* SiH3(NEt2) adsorbed on Si(100)-(2×1), with one OH and one H on each dimer, and every OH on the same side of the row, adsorbed as the whole molecule, 0.85 per square nanometre: r2SCAN+rVV10 (remark: not checked against measurements) adsorption energy, defined as E(adsorbate/surface) − E(surface) − E(free adsorbate) -0.67 eV
* a shorted capacitor of wurtzite AlN (0001) between Zr-ended ZrB2(0001) electrodes, 8 cation planes thick, AlB2-type ZrB2 strained to fit the film, abrupt single-domain model: PBEsol with a finer k-mesh on r2SCAN+rVV10 geometries (remark: the same calculation in HSE06 missed its lab check) electron barrier Φ$_e$ at the interface with negative bound polarization charge 0.36 eV, electron barrier height for polarization directed toward the interface 2.44 eV, hole barrier height for polarization directed away from the interface 3.92 eV, hole barrier height for polarization directed toward the interface 1.84 eV
* Ti$_2$SnC MAX phase: LAK (remark: not checked against measurements) ballistic conductance per unit area across the (0001) plane 0.325 ×10¹⁵ S/m², ballistic conductance per unit area across the (10$\bar{1}$0) plane 0.645 ×10¹⁵ S/m², ballistic conductance per unit area across the (11$\bar{2}$0) plane 0.648 ×10¹⁵ S/m², ballistic conductance per unit area across the (10$\bar{1}$1) plane 0.648 ×10¹⁵ S/m², orientation-averaged ballistic conductance per unit area 0.578 ×10¹⁵ S/m²
* gas-phase dissociative electron attachment e⁻ + nPrOH → CH3CH2CH2O⁻ + H, parent molecule: 1-propanol: r2SCAN-D4//ωB97X-D3(BJ) (remark: not checked against measurements) 0 K thermochemical limit for the reaction 2.55 eV
* gaseous AlH(iPr), name: hydrido(isopropyl)aluminium: ωB97M-V without VV10//ωB97X-D3(BJ) (remark: not checked against measurements) mean static electronic polarizability volume α′ 12.1 Å3
* amorphous HfO$_2$ with 6.7 OH/nm², reaction O-H* + Ru(EtCp)(NC4H4) → O-Ru(NC4H4)* + EtCpH (Ru(EtCp)(NC4H4) = (ethylcyclopentadienyl)(pyrrolyl)ruthenium), A = 1.19 nm², P = 10 Pa: transition-state theory on HSE06-D3(BJ)//r2SCAN+rVV10 (remark: r2SCAN+rVV10 missed its lab check on sticking probabilities; one patch of a glass that a learned potential made; with estimated vibrations) log10 of the site-normalised net rate (s⁻¹) at 150 °C, parallel reactions not considered -19.5, log10 of the site-normalised net rate (s⁻¹) at 250 °C, parallel reactions not considered -13.4, log10 of the site-normalised net rate (s⁻¹) at 350 °C, parallel reactions not considered -9.3, log10 of the site-normalised net rate (s⁻¹) at 450 °C, parallel reactions not considered -7.0
* gaseous Ni(iPr-amd), name: (N,N'-diisopropylacetamidinato)nickel: B2GP-PLYP-D3(BJ)//ωB97X-D3(BJ) (remark: not checked against measurements; lacks the spin-orbit correction; an electronic state is unsure; not a one-electron transition, so may not be a spectrum's first strong band) vertical photodetachment energy of the anion in its rearranged form 1.40 eV
* HfCl$_4$/H(1 ML, fcc)/Ru(0001), adsorbed as the whole molecule, 0.99 per square nanometre: vdW-DF2 (remark: not checked against measurements) adsorption energy, defined as E(adsorbate/surface) − E(surface) − E(free adsorbate) -0.41 eV
* Ge1 Ni1 Ta1 (space group Pnma), relaxed using the r2SCAN functional, b the shortest axis and c the longest: PBEsol + Boltzmann transport with a constant mean free path (remark: not checked against measurements) transverse ordinary magnetoresistance Δρ/ρ$_0$ (three-axis mean, B × mean free path = 100 T·nm) 1.5 %, transverse ordinary magnetoresistance Δρ/ρ$_0$ (three-axis mean, B × mean free path = 1000 T·nm) 37 %, ordinary (orbital) longitudinal magnetoresistance averaged over three axes at a field–mean-free-path product of 100 T nm 0.84 %, ordinary (orbital) longitudinal magnetoresistance averaged over three axes at a field–mean-free-path product of 1000 T nm 20 %
* clean NiAl(110), Al atom (bonded to 3 C, and to 2 Ni and Al of the surface) of intact adsorbed AlMe3, at a coverage of 1.08/nm²: PBEsol ΔSCF on r2SCAN+rVV10 geometries (remark: its lab check passed, but had no case like this; its calibration, in a metal, may not carry over) binding energy E$_b$ of the aluminum 2p3/2 level with respect to the Fermi energy after calibration to one experimental line 72.37 eV
* Ga$_2$O$_3$ in the amorphous state, O atom (bonded to 3 Ga; 3.83 Å from the defect) at an O vacancy holding one H (charge +1; as H on metal; the missing O was bonded to 3 Ga; nearest metals Ga at 1.7 Å, Ga at 2.0 Å, Ga at 2.0 Å, Ga at 2.9 Å and Ga at 3.1 Å): DFT-r2SCAN (remark: such values missed their lab check; a learned potential made the glass) ¹⁷O quadrupolar coupling constant C_Q 4.71 MHz, η$_Q$ 0.43
* polar orthorhombic (Pca21) ZrO2 with Ti on 6.25% of the cation sites, (001) film at +2% biaxial strain, one quasi-random Zr30Ti2O64 cell, single domain, axis 1 the long one and 3 along the polarization as counted from fluorite: DFT-PBEsol (remark: not checked against measurements) elastic constant C$_{44}$ 73 GPa, elastic constant C$_{55}$ 53 GPa, elastic constant C$_{66}$ 88 GPa
* (101) face of α-cristobalite (SiO$_2$) bearing 4.9 single silanols (≡Si–OH) per square nanometre, reaction O-H* + SiH2(NEt2)2 → O-SiH(NEt2)2* + H2 (first ligand exchange), cell area 1.63 nm²: transition-state theory on rev-vdW-DF2//r2SCAN+rVV10 (remark: r2SCAN+rVV10 missed its lab check on barriers) log10 of the rate constant (s⁻¹) for reaction from the adsorbed state at 100 °C -5.6, log10 of the rate constant (s⁻¹) for reaction from the adsorbed state at 200 °C -1.9, log10 of the rate constant (s⁻¹) for reaction from the adsorbed state at 300 °C 0.5, log10 of the rate constant (s⁻¹) for reaction from the adsorbed state at 400 °C 2.2
* bare Cu(111), reaction C3H7Cl2Si* → C3H7* + Cl2Si* at a full inhibitor layer of trichloro(propyl)silane (bound by Si(nPr)Cl3 → SiC3H7Cl2* + Cl*; 2.0 per nm²), 1.48 nm² cell: rev-vdW-DF2//r2SCAN+rVV10 (remark: r2SCAN+rVV10 missed its lab check on layers' densities and losses; the products may lie far above their lowest places) reaction energy with products adsorbed 1.47 eV
* wurtzite Al0.67Sc0.33N with As on 2.08% of the anion sites, stress-free, one quasi-random Al32Sc16N47As cell, single domain: DFT-PBEsol (remark: not checked against measurements) elastic constant C$_{11}$ 288 GPa, elastic constant C$_{12}$ 147 GPa, elastic constant C$_{13}$ 126 GPa, elastic constant C$_{33}$ 194 GPa, elastic constant C$_{44}$ 92 GPa
* reaction Ir(CH2CHCHCH2)(Cp)* + H* → Ir(CH2CHCHCH2)* + CpH* on Ir(111): RPBE//rev-vdW-DF2 (remark: the path may rise further; only an estimate, as no saddle converged) energy barrier measured from the isolated adsorbed reactants 1.43 eV
* amorphous In-Zn oxide (In:Zn = 5:1), In atom (bonded to 5 O at 2.05 to 2.26 Å), defect-free, quenched sample 2: DFT-r2SCAN (remark: such values missed their lab check, which had only other elements; a learned potential made the glass) ¹¹⁵In quadrupole coupling C_Q (eQV_zz/h) -157 MHz, η$_Q$ 0.16
* gas-phase TeH(CF$_3$) fragmenting into Te(CF$_3$) and atomic hydrogen: CCSD(T)//ωB97X-D3(BJ) (remark: not checked against measurements) bond dissociation energy D_0 2.74 eV
* freestanding (100)-oriented cubic fluorite CeO$_2$ (Fm-3m) film 6 cation layers thick, 29 Å² surface cell, 1 H$_2$O added to each of the top and bottom faces: HSE06 on r2SCAN+rVV10 geometries (remark: not checked against measurements; sensitive to the arrangement of H) size of the vacuum-level shift from one face to the other 0.00 eV, shift in bulk-based ionization potential from the bare-slab value (averaged over both surfaces) -0.89 eV
* dissociation of an adsorbed C6 chain into CCCC* and C2* on the Si-terminated NbSi$_2$(10$\bar{1}$2) surface, chain-C6: a chain of bare carbon atoms: rev-vdW-DF2 (remark: not checked against measurements) reaction energy with each species adsorbed separately -0.01 eV
* W-W contact between bcc (110) faces with interfacial S at 3.5 at/nm², stack given from the bottom upwards, close-packed rows aligned: PBEsol + Landauer transport (remark: the same calculation in r2SCAN missed its lab check on sharp joins of pure metals; an idealized interface) areal resistance 0.553 fΩ m², average electron reflection coefficient 33.0 %, G/A (Landauer) 0.5967 ×10¹⁵ S/m²
* gas-phase dissociative electron attachment e⁻ + Ta(NtBu)H3 → TaH3 + NtBu⁻: B2GP-PLYP-D3(BJ)//ωB97X-D3(BJ) (remark: not checked against measurements) 0 K thermochemical limit for the reaction 6.75 eV
* gaseous TiF4(NH3), name: amminetetrafluorotitanium: ωB97X-D3(BJ) Hirshfeld charge of the titanium atom 0.70 e, Hirshfeld charge on each F atom -0.24 e, stockholder (Hirshfeld) charge on the ammine group 0.27 e
* amorphous Al$_2$O$_3$ with 7.2 OH/nm², reaction O-[C2H6ClSi]* + MoCl5 → O-MoCl4* + [C2H6ClSi]Cl at a full inhibitor layer of dichlorodimethylsilane (bound by SiMe2Cl2 + H* → SiC2H6Cl* + HCl; 3.6 per nm²), A = 1.11 nm², P = 10 Pa: transition-state theory on rev-vdW-DF2//r2SCAN+rVV10 (remark: not checked against measurements; from a constrained structure, not a true saddle; one patch of a glass that a learned potential made; the final products' energy is unknown; the slab has a lower form; with estimated vibrations) log10 of the site-normalised net rate (s⁻¹) at 250 °C, parallel reactions not considered -31.3, log10 of the site-normalised net rate (s⁻¹) at 400 °C, parallel reactions not considered -24.8, log10 of the site-normalised net rate (s⁻¹) at 550 °C, parallel reactions not considered -20.7